Simulation summary

With HSE06 on r2SCAN+rVV10 geometries, we obtain for Pca2₁ Hf0.5Zr0.5O2 with 6.25% Y on cation sites, compensated by vacancies on 1.56% of O sites (clamped to the polar phase's (001) plane at -2% biaxial strain, in its own lowest orientation, one quasi-random Hf15Zr15Y2O63 cell) (remark: not checked against measurements) a computed energy gap (counting any defect levels) of 4.94 eV. Calculations on polar orthorhombic Pca2₁ Hf0.5Zr0.5O2 with Al on an Hf site paired with a vacant O site at the 180° domain wall on (100) (with the tetragonal pattern reversed and the polar layers in register, cations ordered in planes that alternate along c, charge +1, defect at (0, 0, 0) and (-0.25, -0.25, 0.25) of the non-polar parent's cell, 3-fold O site, one defect per 51 Å² of wall) with HSE06 on r2SCAN+rVV10 geometries (remark: not checked against measurements; the wall slides freely from some places; uncorrected for its images' field, which can attract the wall) yield a defect-to-DW binding energy (positive means attraction) of 0.689 eV. Calculations on a polar o-phase (Pca21) HfO2 (111) film with 5 layers of metal ions and vacuum on both sides (polar axis c, with 3 NH3 taken up on each face per 45 Å² cell) with one-shot HSE06 on r2SCAN+rVV10 orbitals and geometries (remark: not checked against measurements; includes the effect of the field from its faces' net charge) yield a surface excess energy per unit area relative to the parent crystal and gaseous NH3 at 0 K, averaged over both sides of 0.532 J/m², an E_rel w.r.t. monoclinic P21/c bulk and NH3(g) at 0 K of 221.1 meV per cation and an adsorption energy per NH3 relative to the bare film (negative if favorable) of -0.770 eV. Calculations on gaseous Se(tBu)Cl (name: (tert-butyl)chloroselenium) with binary-encounter-Bethe (BEB) theory on Hartree-Fock orbitals with an ωB97M-V threshold (remark: not checked against measurements) yield a ⟨σ_ion v⟩ for Maxwellian electrons at kT_e = 2 eV of 5.7e-16 m³/s, a ⟨σ_ion v⟩ for Maxwellian electrons at kT_e = 3 eV of 4e-15 m³/s, a ⟨σ_ion v⟩ for Maxwellian electrons at kT_e = 5 eV of 2.5e-14 m³/s and a ⟨σ_ion v⟩ for Maxwellian electrons at kT_e = 10 eV of 1.2e-13 m³/s. With ωB97M-V/SMD//B3LYP-D4, we obtain for the aqueous oxidation of the Si-Ge bond of SiH3-GeH3 (a cluster model of SiGe) by peracetic acid (3 further explicit waters, etchant at 1 mol/L, one-step oxidation) (remark: this method missed its lab check) a Gibbs free energy of the reactant complex relative to the separated reactants at 25 °C of 23.5 kJ/mol, a Gibbs energy of the transition state relative to the separated reactants (Si-O forms, Ge-O forms, Si-Ge breaks, O-O breaks and H transfer, 25 °C) of 114.9 kJ/mol and a G(product complex) − G(separated reactants) at 25 °C of -412.1 kJ/mol. Calculations on C on P's site in zinc-blende GaP in F-43m with HSE06 (remark: not checked against measurements) yield a highest thermodynamically stable charge state of 0.00 e and a lowest stable charge state of -1 e. Calculations on a Hf atom (in C6H23HfN6Ti; bonded to 3 N, and to 4 N of the surface) of the adsorbed product of the step Hf-N-H* + Ti(NMe2)4 → Hf-N-Ti(NMe2)3* + HNMe2 (earlier: HfCl4 binds at N-H and loses Cl as HCl, then NH3 replaces the grafted group's Cl with NH2, releasing HCl (three times)) on β-Si3N4(0001) termination carrying 6.0 NH2 + 6.0 NH per nm² (coverage 0.67 per nm²) with PBEsol ΔSCF on r2SCAN+rVV10 geometries (remark: its lab check passed, but had no case like this; its calibration, in a metal, may not carry over; the product may have lower forms; less sure for a transition metal in a compound) yield a Hf 4f7/2 binding energy (referenced to the vacuum level of the adsorbate-free surface, calibrated to one measured line) of 18.73 eV. With r²SCAN, we obtain for an O atom (bonded to 1 In and 2 Ga; 3.08 Å from the defect) at an O vacancy holding one H (charge -1; as H on metal; the missing O was bonded to 3 In; nearest metals In at 1.6 Å, In at 2.1 Å, In at 2.2 Å, Ga at 2.9 Å and Ga at 3.5 Å) in amorphous InGaZnO4 (cooled at 3 K/ps) (remark: such values missed their lab check; a learned potential made the glass; metals trap two of the electrons, and in HSE06 such forms are almost never as stable as charge +1) a nuclear quadrupole coupling constant C_Q of ¹⁷O of 2.30 MHz and a quadrupole asymmetry parameter η of 0.12. Calculations on antipolar orthorhombic (Pbca) Hf0.5Zr0.5O2 with Sc on 6.25% of the cation sites and F on 3.12% of the anion sites (stress-free, one quasi-random Hf15Zr15Sc2O62F2 cell) with LDA (remark: not checked against measurements) yield a relative energy with respect to the ferroelectric Pca2_1 phase of -14.7 meV per formula unit. Calculations on CsRu2As2 in I4/mmm (r2SCAN structure) with LAK yield an average Fermi velocity of 4.11 ×10⁵ m/s. Calculations on an antimony substitutional next to the carbon interstitial (Sb_Si–C_i) in diamond cubic silicon (charge +2, spin 1/2, about Cs symmetry, nucleus: C with 3 Si at 1.77 to 1.85 Å, part of the defect and with the most spin) with DD-PBE0 on HSE06 geometries yield a ¹³C Fermi contact term a of 34.2 MHz, a dipolar part of the ¹³C hyperfine interaction, (A∥ − A_iso)/2 of 36.0 MHz and a local spin population from Voronoi analysis of 0.397 electrons. Calculations on the band of the Mo-O stretch of O bonded to Mo (one mode per cell) at the reacting site after the step O-H* + MoOCl4 → O-MoOCl3* + HCl on OH-terminated α-Al2O3(0001) with 15.3 bridging OH nm⁻² (1.4 nm² cell) with PBEsol (remark: the product may have lower forms) yield an average interatomic distance in the bonds that stretch of 1.673 Å. With ωB97M-V//PBE0-D3(BJ), we obtain for the gas-phase reaction CHCCHCO → CHCCH + CO (remark: not checked against measurements) a heat of reaction, ΔH, at 298 K of 224.6 kJ/mol. Calculations on Ni substituting for Si at the asymmetric 104° grain boundary (2 -3 5)/(-1 0 -1) in MnP-type NiSi (lowest arrangement found, 1.58 antisite atoms per nm²) with PBEsol + Landauer transport (remark: the same calculation in r2SCAN missed its lab check on pure metals' clean boundaries; includes any change in the boundary's own structure; may depend on the cell's size; may not be converged) yield a ΔRA relative to the clean boundary of 0.016 fΩ m². Calculations on a C atom (bonded to 3 H and C; C-C 1.48 Å) of intact adsorbed acetone on dehydrated a-SiO2 (strained, exposed Si sites, 1.4 free OH nm⁻²) (coverage 0.69 per nm²) with r2SCAN+rVV10 (remark: one small patch, and a learned potential made the glass; the surface is metastable, as it has a lower form; at best metastable, as a reacted form is lower) yield an interatomic distance between bonded C and H atoms of 1.09 Å and a z coordinate relative to the highest non-hydrogen atom of the slab without adsorbate of 2.2 Å. With PBE0-D3(BJ), we obtain for the gas-phase reaction Te(NiPr2)2 → TeH(NiPr2) + iPrN=CMe2 (remark: not checked against measurements) a ΔrH(298 K) of 47.7 kJ/mol and a molar reaction entropy Δ_rS_m at 298 K and 1 bar of 209 J/(mol K). With r2SCAN+rVV10 on rescaled r2SCAN geometries, we obtain for helium diffusing interstitially in tungsten in Im-3m (remark: not checked against measurements) a 3D migration energy barrier Em without zero-point correction of 0.08 eV and a ZPE-corrected 3D migration barrier (ZPE from r2SCAN) of 0.07 eV. With HSE06, we obtain for B20 cobalt monosilicide (r2SCAN structure) (remark: its Fermi surface is small, so slight doping could change this greatly) a ρ₀λ product (constant mean free path approximation) of 323 ×10⁻¹⁶ Ω m². With rev-vdW-DF2//PBE0-D3(BJ), we obtain for the gas-phase reaction Rh(cod)Cp → Rh(cyclo[CH2CH2CHCHCH2CHCHCH]) + CpH (cod: 1,5-cyclooctadiene) (remark: not checked against measurements; a ground state's spin is unsure) a heat of reaction, ΔH, at 298 K of 360.1 kJ/mol. Calculations on the elementary step NH3* + * → NH2* + H* on Cu(111) with optB88-vdW//rev-vdW-DF2 (remark: not checked against measurements) yield an energy change of the surface reaction, each species adsorbed on its own of 0.57 eV. With r²SCAN, we obtain for the 12 O atoms (those within 4 Å of the defect) at interstitial H (charge -1; as H on metal; nearest metals Zn at 1.7 Å, Zn at 1.8 Å, Zn at 1.9 Å, In at 3.3 Å and In at 3.3 Å) in amorphous In-Ga-Zn oxide (In:Ga:Zn = 5:1:3) (remark: not checked against measurements; a learned potential made the glass; usually not the lowest form at this charge; without the cell's charged background, about 0.2 eV higher per unit of positive charge) a mean O 1s binding energy shift in the initial-state approximation, relative to the same atoms without the defect of -0.20 eV. With r²SCAN, we obtain for the Σ9 (221)[1-10] symmetric tilt grain boundary in fluorite CoSi2 a nearest-neighbor Co-Co distance (shortest) of 2.78 Å, a minimum Co-Si distance of 2.17 Å and a nearest-neighbor Si-Si distance (shortest) of 2.36 Å. Calculations on gaseous N2O (name: nitrous oxide) with r2SCAN-D4//ωB97X-D3(BJ) (remark: not checked against measurements; the ion is at best metastable) yield a vertical detachment energy of the anion of 1.62 eV. With LAK on r2SCAN geometries, we obtain for an O atom (of a hydroxyl; neighbours Zn at 2.03 Å (which has 4 O), In at 2.16 Å (5 O), In at 2.41 Å (6 O); H at 1.019 Å; 1.02 Å from the defect) at interstitial H (charge +1; as a hydroxyl; nearest metals Zn at 2.4 Å, Zn at 2.4 Å, In at 2.7 Å, In at 2.8 Å and In at 2.8 Å) in amorphous In-Ga-Zn oxide (In:Ga:Zn = 2:1:3) (remark: such values missed their lab check; a learned potential made the glass) a nuclear quadrupole coupling constant C_Q of ¹⁷O of 4.03 MHz and a quadrupole asymmetry parameter η of 0.78. With scalar-relativistic r2SCAN, we obtain for an isolated system of one neutral selenium atom and one neutral osmium atom (lowest electronic state found, relative to the separate atoms) (remark: not checked against measurements; lacks spin-orbit coupling, which matters here) a V(r = 1.1 Å) of 126.0 eV, a V(r = 1.2 Å) of 77.72 eV, a V(r = 1.3 Å) of 47.18 eV, a V(r = 1.4 Å) of 27.79 eV, a V(r = 1.5 Å) of 15.44 eV and a V(r = 1.6 Å) of 7.613 eV. Calculations on the gas-phase dissociative ionization e⁻ + Ni(CO)3(OH2) → Ni(CO)3⁺ + H2O + 2 e⁻ with ωB97M-V//ωB97X-D3(BJ) (remark: not checked against measurements; far from the other functionals; the double hybrid and the other functionals disagree) yield a thermodynamic energy threshold E_thr at 0 K of 7.74 eV. Calculations on a free-standing 0.47 nm diameter [110] nanowire of Al3Sc in Pm-3m (6 atoms per repeat, as Al4Sc2) with PBEsol on rescaled r2SCAN geometries (remark: not checked against measurements) yield an excess energy with respect to bulk at 0 K with metallic scandium as the reference for surplus atoms of 1.493 eV per atom and a 0 K surface excess energy per nominal area with a metallic Sc reservoir for off-stoichiometric atoms of 1.68 J/m². With r²SCAN, we obtain for AlN (wurtzite), Zn content 16.7% and Ti content 16.7% of cation sites ((0001) film at -3% biaxial strain, one quasi-random Al32Zn8Ti8N48 cell, single domain) (remark: the same calculation in r2SCAN+rVV10 missed its lab check) a d33,eff of a clamped film along the film normal of 2.14 pm/V. Calculations on an isolated pair of neutral Ca and Bi atoms (lowest electronic state found, spin-unrestricted) with scalar-relativistic r2SCAN yield a net number of unpaired spins at a separation of 1.3 Å of 1, a net number of unpaired spins at a separation of 1.4 Å of 1, a net number of unpaired spins at a separation of 1.5 Å of 1, a net number of unpaired spins at a separation of 1.6 Å of 1, a net number of unpaired spins at a separation of 1.8 Å of 1 and a net number of unpaired spins at a separation of 2 Å of 1. With r²SCAN, we obtain for the (20-21)[1-210] symmetric tilt grain boundary of hcp Ti a nearest-neighbor Ti-Ti distance (shortest) of 2.66 Å. Calculations on the loss of one N(CH3)2 ligand from Al(N(CH3)2)2(Me-amd)* to give Al(N(CH3)2)(Me-amd)* + N(CH3)2* on CoAl(110) (Al/Co-terminated) (Me-amd: N,N'-dimethylacetamidinate) with optB88-vdW//rev-vdW-DF2 (remark: this method puts whole depositions too far uphill) yield an energy change of the surface reaction, each species adsorbed on its own of -0.63 eV. Calculations on gaseous CoCl2(OMe2) (name: dichloro(dimethyl ether)cobalt) with ωB97X-D3(BJ) yield a vibrational zero-point energy of 2.307 eV.